{"compound": "single P adatom on the Ru(101̄0) surface", "method": "transition-state theory on r2SCAN+rVV10 with PBEsol's prefactor", "remark": "this method missed its lab check on barriers; the program warned about an electronic state; the slab's magnetism may be an artefact", "per-path rate constant for hopping in the direction with the second-lowest barrier at 25 °C [s⁻¹]": 4.1e-09, "per-path rate constant for hopping in the direction with the second-lowest barrier at 100 °C [s⁻¹]": 7.1e-05, "per-path rate constant for hopping in the direction with the second-lowest barrier at 250 °C [s⁻¹]": 4.7, "per-path rate constant for hopping in the direction with the second-lowest barrier at 400 °C [s⁻¹]": 2200}
{"compound": "a single F adatom on bare InP(110)", "method": "transition-state theory on rev-vdW-DF2 with r2SCAN+rVV10's prefactor", "remark": "the same calculation in r2SCAN+rVV10 missed its lab check on barriers", "per-path rate constant for hopping in the direction with the second-lowest barrier at 25 °C [s⁻¹]": 0.39, "per-path rate constant for hopping in the direction with the second-lowest barrier at 100 °C [s⁻¹]": 150, "per-path rate constant for hopping in the direction with the second-lowest barrier at 250 °C [s⁻¹]": 140000, "per-path rate constant for hopping in the direction with the second-lowest barrier at 400 °C [s⁻¹]": 6e+06}
{"compound": "single Fe adatom on the W(100) surface", "method": "transition-state theory on RPBE with r2SCAN+rVV10's prefactor", "remark": "the same calculation in r2SCAN+rVV10 missed its lab check on barriers", "per-path rate constant for hopping in the direction with the second-lowest barrier at 25 °C [s⁻¹]": 2.3e-06, "per-path rate constant for hopping in the direction with the second-lowest barrier at 100 °C [s⁻¹]": 0.011, "per-path rate constant for hopping in the direction with the second-lowest barrier at 250 °C [s⁻¹]": 170, "per-path rate constant for hopping in the direction with the second-lowest barrier at 400 °C [s⁻¹]": 35000}
{"compound": "single Pd adatom on the uncovered wurtzite ZnO(101̄0) surface", "method": "transition-state theory on PBEsol with r2SCAN+rVV10's prefactor", "remark": "the same calculation in r2SCAN+rVV10 missed its lab check on barriers", "per-path rate constant for hopping in the direction with the second-lowest barrier at 25 °C [s⁻¹]": 270, "per-path rate constant for hopping in the direction with the second-lowest barrier at 100 °C [s⁻¹]": 25000, "per-path rate constant for hopping in the direction with the second-lowest barrier at 250 °C [s⁻¹]": 4.3e+06, "per-path rate constant for hopping in the direction with the second-lowest barrier at 400 °C [s⁻¹]": 7.5e+07}
{"compound": "isolated Sb_ad on H:Si(100)-(2×1) (one Si–H bond per dimer atom)", "method": "transition-state theory on PBEsol with r2SCAN+rVV10's prefactor", "remark": "the same calculation in r2SCAN+rVV10 missed its lab check on barriers", "per-path rate constant for hopping in the direction with the second-lowest barrier at 25 °C [s⁻¹]": 2.7e-15, "per-path rate constant for hopping in the direction with the second-lowest barrier at 100 °C [s⁻¹]": 7.8e-10, "per-path rate constant for hopping in the direction with the second-lowest barrier at 250 °C [s⁻¹]": 0.0013, "per-path rate constant for hopping in the direction with the second-lowest barrier at 400 °C [s⁻¹]": 3.7}
{"compound": "lone gold adatom on the bare (1̄11) facet of monoclinic-phase HfO₂", "method": "transition-state theory on HSE06//r2SCAN+rVV10 with r2SCAN+rVV10's prefactor", "remark": "the same calculation in r2SCAN+rVV10 missed its lab check on barriers", "per-path rate constant for hopping in the direction with the second-lowest barrier at 25 °C [s⁻¹]": 6.9e+06, "per-path rate constant for hopping in the direction with the second-lowest barrier at 100 °C [s⁻¹]": 9.5e+07, "per-path rate constant for hopping in the direction with the second-lowest barrier at 250 °C [s⁻¹]": 1.9e+09, "per-path rate constant for hopping in the direction with the second-lowest barrier at 400 °C [s⁻¹]": 9.8e+09}
{"compound": "single H adatom on the Al(110) surface", "method": "transition-state theory on PBEsol with r2SCAN+rVV10's prefactor", "remark": "the same calculation in r2SCAN+rVV10 missed its lab check on barriers", "per-path rate constant for hopping in the direction with the second-lowest barrier at 25 °C [s⁻¹]": 3.8e+08, "per-path rate constant for hopping in the direction with the second-lowest barrier at 100 °C [s⁻¹]": 2.8e+09, "per-path rate constant for hopping in the direction with the second-lowest barrier at 250 °C [s⁻¹]": 2.8e+10, "per-path rate constant for hopping in the direction with the second-lowest barrier at 400 °C [s⁻¹]": 1e+11}